With r2SCAN ΔSCF on r2SCAN+rVV10 geometries, we obtain for a surface Zn atom (bonded to 3 O, and to Cl of the adsorbate; 0.1 Å below the adsorbate-free surface's top heavy atom) beside the adsorbed product of the step Si2Cl6 → SiCl3* + SiCl3* (SiCl3 = trichlorosilyl) on bare wurtzite ZnO(10-10) surface (surface coverage 0.75 nm⁻²) (remark: its lab check passed, but had no case like this; its calibration, in a metal, may not carry over; the product may have lower forms) an EB(Zn 2p3/2) (adsorbate-free surface E_vac = 0, calibrated to one experimental line) of 1026.38 eV.